Simulation summary

DD-PBE0 on HSE06 geometries run on 4H-SiC in P63mc, N on C's site next to interstitial H, 4H polytype, charge +1, spin 1/2, on the quasi-cubic site of C, about Cs symmetry, nucleus: Si with 4 C at 1.88 to 1.89 Å, 3.99 Å from the atom with the most spin (remark: this charge is never the stable one; the isotropic part lacks core polarization) finished: isotropic HFCC of ²⁹Si = -23.9 MHz, anisotropic part b of the silicon-29 hyperfine interaction (where A∥ = a + 2b) = -2.65 MHz
r2SCAN+rVV10 run on wz-AlN with a cation-site In concentration of 8.33%, (0001) film, 0% epitaxial strain, one Al₄₄In₄N₄₈ SQS supercell, single-domain state (remark: not checked against measurements) finished: e33 = 1.44 C/m², e31 = -0.60 C/m², e15 = -0.34 C/m², clamped-film piezoelectric coefficient e31,f = -1.01 C/m²
PBEsol ΔSCF on r2SCAN+rVV10 geometries run on low-cristobalite SiO₂ (101) facet terminated by single silanols at 4.9/nm², C atom (in C6H19AlHfN3O2; bonded to 3 H and N; one of 6 alike) of the adsorbed product of the step Al-O-H* + Hf(NMe2)4 → Al-O-Hf(NMe2)3* + HNMe2 (earlier: AlMe3 monomer binds at O-H and loses Me as CH4, then H2O replaces the grafted group's Me with OH, releasing CH4 (twice)), adsorbed at an areal density of 0.61/nm² (remark: not checked against measurements; the product may have lower forms) finished: core-level shift (CLS) of C 1s referenced to the C atom with 3 H and one N as nearest neighbors in an isolated Hf(NMe2)4 molecule = -0.13 eV
r2SCAN with semicore states run on amorphous InGaZnO₄ with a low mass density of 4.75 g cm⁻³, O atom (bonded to 2 In and 2 Ga at 1.88 to 2.27 Å), defect-free quenched configuration #3 (remark: such values missed their lab check; a learned potential made the glass) finished: oxygen-17 quadrupolar coupling C_Q = 2.55 MHz
PBE0-D3(BJ)//ωB97X-D3(BJ) run on the gas-phase dissociative ionization e⁻ + InMe2(OCH2CF3) → InMe(OCH2CF3) + CH3⁺ + 2 e⁻ (remark: not checked against measurements) finished: 0 K thermochemical threshold energy = 12.57 eV
harmonic transition-state theory on optB88-vdW//rev-vdW-DF2 run on IrCl₃* + Si* → IrCl₂* + SiCl* on Ir(111) (remark: the same calculation in rev-vdW-DF2 missed its lab check on barriers; the barrier may be too low, as DFT didn't follow the whole path; a lower minimum lies just before the saddle) finished: base-10 logarithm of the per-site forward rate constant in s⁻¹ at 200 °C and unit coverages = 11.7, base-10 logarithm of the per-site forward rate constant in s⁻¹ at 300 °C and unit coverages = 11.9, base-10 logarithm of the per-site forward rate constant in s⁻¹ at 400 °C and unit coverages = 11.9
r2SCAN + T-matrix and Boltzmann transport run on diamond cubic Si in Fd-3m, interstitial Cl, charge +1, no free-carrier scattering, 1e20 defects/cm³ (remark: this method missed its lab check on dopants that give free carriers; rough, as an atom is too loosely held to be harmonic) finished: lattice thermal conductivity (T = 300 K, boundary mean free path Λb = 20 nm) = 14.1 W m⁻¹ K⁻¹, lattice thermal conductivity (T = 300 K, boundary mean free path Λb = 100 nm) = 28.5 W m⁻¹ K⁻¹, lattice thermal conductivity (T = 300 K, boundary mean free path Λb = 1000 nm) = 49.7 W m⁻¹ K⁻¹
PBE0-D3(BJ)//ωB97X-D3(BJ) run on gaseous IrCp(cod), name: (1,5-cyclooctadiene)(cyclopentadienyl)iridium (remark: not checked against measurements; the ion is at best metastable) finished: electron affinity E(optimized neutral) − E(optimized anion) = -0.68 eV, vertical detachment energy (VDE) of the anion = 0.34 eV
optB88-vdW//rev-vdW-DF2 run on reaction Ti(N(CH3)2)2* + H* → Ti(N(CH3)2)* + HN(CH3)2* on Al-terminated Al3Ti(110) (remark: this method puts whole depositions too far uphill; the program warned about an electronic state) finished: ΔE of reaction with adsorbates at infinite separation = 0.80 eV
HSE06 on r2SCAN geometries run on amorphous 2:1:1 indium-gallium-zinc oxide, O atom (bonded to 2 In, 1 Ga and 1 Zn; 2.79 Å from the defect) at an O vacancy holding one H (charge -1; as H on metal; the missing O was bonded to 1 In, 1 Ga and 1 Zn; nearest metals In at 2.2 Å, In at 2.6 Å, Ga at 3.3 Å, Zn at 3.6 Å and Ga at 3.8 Å) (remark: such values missed their lab check; a learned potential made the glass; it may ionize in a larger cell; metals trap two of the electrons, and in HSE06 such forms are almost never as stable as charge +1; includes a lasting rearrangement of the glass) finished: oxygen-17 quadrupolar coupling C_Q = -1.26 MHz
ωB97X-D3(BJ) run on gaseous TiCpMe3, name: (cyclopentadienyl)trimethyltitanium finished: zero-point vibrational energy = 5.167 eV
r2SCAN meta-GGA run on amorphous 4:2:3 indium-gallium-zinc oxide, Ga atom (bonded to 4 O; 2.42 Å from the defect) at an O vacancy (charge +2; the missing O was bonded to 1 In, 1 Ga and 1 Zn; nearest metals Zn at 2.1 Å, Ga at 2.4 Å, In at 2.5 Å, In at 3.0 Å and Zn at 3.0 Å) (remark: such values missed their lab check; a learned potential made the glass) finished: NQCC C_Q for Ga-71 = 31.2 MHz, electric field gradient asymmetry parameter = 0.53
rev-vdW-DF2 run on Ru(CH3C(O)CHC(CH2)O)(acac)2 adsorbed on Ru(10-11), acac: acetylacetonate (remark: close to its periodic image, so may depend on the cell's size) finished: shortest adsorbate-surface Ru-Ru bond length = 2.62 Å, d_min(C–Ru), adsorbate C to surface Ru = 2.18 Å, d_min(O–Ru), adsorbate O to surface Ru = 2.05 Å, d_min(H–Ru), adsorbate H to surface Ru = 1.98 Å, length of the longest C-C bond within the adsorbed species = 1.52 Å, longest Ru–O bond in the adsorbed species = 2.10 Å
PBE0-D3(BJ)//ωB97X-D3(BJ) run on ion-pair production in the gas phase (e + Ti(SH)₃ → Ti(SH)₂⁺ + SH⁻ + e) (remark: not checked against measurements) finished: 0 K thermochemical threshold energy = 8.64 eV
r2SCAN-D4//ωB97X-D3(BJ) run on gas-phase reaction WCl5 + Si(OH)(NH2)3 → W(OSi(NH2)3)Cl4 + HCl, second reactant: a molecular model of a silanol on nitride; surface modeled: silicon nitride (remark: not checked against measurements; strong spin-orbit coupling is left out) finished: ΔH of reaction at 298 K = -59.0 kJ mol⁻¹
HSE06 hybrid DFT run on β-silicon nitride, Asᵢ finished: r_min(As–N), charge state q = +3 = 2.35 Å, r_min(As–N), charge state q = +2 = 2.45 Å, r_min(As–N), charge state q = +1 = 2.50 Å, r_min(As–N), charge state q = 0 = 2.14 Å, r_min(As–N), charge state q = -1 = 2.14 Å, r_min(As–Si), charge state q = -3 = 2.34 Å
DFT (PBEsol) run on wurtzite-type AlN with zinc substituted on 16.7% and titanium on 16.7% of the cation sites, (0001) layer biaxially strained by -1%, one Al₃₂Zn₈Ti₈N₄₈ quasirandom cell, no configurational averaging (remark: not checked against measurements) finished: vL along c at constant D = 9.05 km/s
r2SCAN+rVV10 run on 8-formula-unit anatase TiO₂ cell containing 1 P_Ti and 1 N_O, most stable arrangement identified, P1 cell fully relaxed at 0 GPa (remark: not checked against measurements) finished: VBM O fraction = 0.53, VBM N fraction = 0.40, VBM Ti fraction = 0.07, Ti weight at the conduction band minimum (CBM) = 0.96
r2SCAN-D4/SMD//B3LYP-D4 run on scission of the Si-N bond of Si(NHSiH₃)₂(NH₂)-NH₂ (a Si3N4 model cluster) by HF₂⁻ in aqueous solution, microsolvated by 3 extra waters, 1 mol/L etchant, associative route (remark: this method missed its lab check; ωB97M-V's Si-N barriers are far below those from measured etch rates) finished: overall free-energy barrier ΔG‡ (25 °C, largest climb from the reactants or any earlier minimum) = 26.8 kJ mol⁻¹, decadic logarithm of the Eyring–Polanyi rate per bond in s⁻¹ at 25 °C with etchant at 1 mol dm⁻³ = 8.1
DFT-LDA run on wurtzite-type AlN with magnesium substituted on 8.33% and titanium on 8.33% of the cation sites, (0001) layer biaxially strained by +3%, one Al₄₀Mg₄Ti₄N₄₈ quasirandom cell, no configurational averaging (remark: not checked against measurements) finished: vL along c at constant D = 9.15 km/s
RPBE run on the Al vacancy on Al-terminated CsCl-type NiAl(111), ideal cut, lowest-energy termination (remark: the same calculation in r2SCAN missed its lab check on pure metals' adatoms; this ideal face wouldn't be stable in equilibrium) finished: barrier height for migration = 1.07 eV, activation energy Q for diffusion, formation plus migration, at exact stoichiometry and 300 °C = 1.35 eV
PBE0-D3(BJ)//ωB97X-D3(BJ) run on the gas-phase dissociative electron attachment e⁻ + SbHBr2 → SbHBr⁻ + Br (remark: not checked against measurements) finished: 0 K thermochemical threshold energy = 1.11 eV
ωB97M-V//ωB97X-D3(BJ) run on the gas-phase dissociative ionization e⁻ + BMe2I → BMe2⁺ + I + 2 e⁻ (remark: not checked against measurements) finished: 0 K thermochemical threshold energy = 9.55 eV
ωB97M-V//ωB97X-D3(BJ) run on gas-phase dissociative ionization e⁻ + Ni(vtms)(CO)2 → Ni(vtms)(CO)⁺ (rearranged) + CO + 2 e⁻, vtms: vinyltrimethylsilane (remark: not checked against measurements; far from the other functionals; the double hybrid and the other functionals disagree) finished: 0 K thermochemical threshold energy = 7.83 eV